DFT results

clean Ru(0001) surface, C atom (bonded to H, 2 C and Pt; one of 2 alike) of intact adsorbed Pt(MeCp)Me3, surface coverage 0.99 nm⁻²; RPBE ΔSCF on r2SCAN+rVV10 geometries (remark: not checked against measurements; partly dissociated, with a bond stretched by over 18%; at best metastable, as a reacted form is lower); core-level C 1s binding-energy shift (relative to C bonded to H, 2 C and Pt in gaseous Pt(MeCp)Me3, 1.41, 1.43 and 2.33 Å from its heavy neighbours, after adding the adsorbate-free surface's work function) -1.03 eV
unpassivated silicon (100) in the p(2×2) tilted-dimer structure, C atom (in CH3Zn; bonded to 3 H and Zn) of reacted ZnMe2 (split into CH3Zn (on Si) and CH3 (on Si)), surface coverage 0.85 nm⁻²; PBEsol ΔSCF on r2SCAN+rVV10 geometries (remark: not checked against measurements; other products may be lower); core-level C 1s binding-energy shift (relative to C bonded to 3 H and Zn in gaseous ZnMe2) -1.07 eV
α-cristobalite SiO$_2$(101) slab with single (Q3) silanols at a coverage of 4.9 nm⁻², C atom (in C6H17N2OZr; bonded to 3 H and N; C-N 1.44 Å) of the adsorbed product of the step O-Zr(NEtMe)3* + H2O → O-Zr(NEtMe)2(OH)* + HNEtMe (earlier: Zr(NEtMe)4 binds at O-H and loses NEtMe as HNEtMe), surface coverage 0.61 nm⁻²; HSE06 ΔSCF on r2SCAN+rVV10 geometries (remark: not checked against measurements; the product may have lower forms); core-level C 1s binding-energy shift (relative to C bonded to 3 H and N in gaseous Zr(NEtMe)4) -0.05 eV
amorphous Al$_2$O$_3$ surface with OH at an areal density of 7.2 nm⁻², C atom (bonded to H and 2 C; one of 4 alike) of intact adsorbed benzotriazole, surface coverage 0.90 nm⁻²; PBEsol ΔSCF on r2SCAN+rVV10 geometries (remark: not checked against measurements; one small patch, and a learned potential made the glass; the surface is metastable, as it has a lower form); core-level C 1s binding-energy shift (relative to C bonded to H and 2 C in gaseous benzotriazole, 1.38 and 1.40 Å from its heavy neighbours) -0.04 eV
amorphous HfO$_2$ surface with OH at an areal density of 6.7 nm⁻², C atom (bonded to 3 H and N; one of 4 alike) of intact adsorbed SiMe2(NMe2)2, surface coverage 0.84 nm⁻²; PBEsol ΔSCF on r2SCAN+rVV10 geometries (remark: not checked against measurements; one small patch, and a learned potential made the glass); core-level C 1s binding-energy shift (relative to C bonded to 3 H and N in gaseous SiMe2(NMe2)2) -1.15 eV
monoclinic ZrO2 (P21/c), C on O's site next to a vacancy of O, charge 0, on the O site with 3 Zr at 2.05 to 2.16 Å and the O site with 4 Zr at 2.15 to 2.27 Å, atom: C with 4 Zr at 2.09 to 2.26 Å and 1 O at 2.71 Å, part of the defect; HSE06 ΔSCF on r2SCAN geometries (remark: such values missed their lab check); core-level C 1s binding-energy shift (relative to interstitial C at charge +4) -11.63 eV
bare Mo(110), C atom (bonded to 3 C) of intact adsorbed Pt(MeCp)Me3, coverage 0.89 per nm²; r2SCAN ΔSCF on r2SCAN+rVV10 geometries (remark: not checked against measurements; partly dissociated, with a bond stretched by over 18%); core-level C 1s binding-energy shift (relative to C bonded to 3 C and Pt in gaseous Pt(MeCp)Me3, after adding the adsorbate-free surface's work function) -2.02 eV; initial-state part of the C 1s shift (relative to C bonded to 3 C and Pt in gaseous Pt(MeCp)Me3, after adding the adsorbate-free surface's work function) 0.38 eV; final-state (screening) part of the C 1s shift (relative to C bonded to 3 C and Pt in gaseous Pt(MeCp)Me3, after adding the adsorbate-free surface's work function) -2.40 eV
bare, unpassivated (100) TiN, C atom (in CHO2; bonded to H and 2 O) of reacted HCOOH (split into CHO2 (on Ti) and H (on N)), surface coverage 0.86 nm⁻²; PBEsol ΔSCF on r2SCAN+rVV10 geometries (remark: not checked against measurements; other products may be lower); core-level C 1s binding-energy shift (relative to C bonded to H and 2 O in gaseous HCOOH, after adding the adsorbate-free surface's work function) -5.29 eV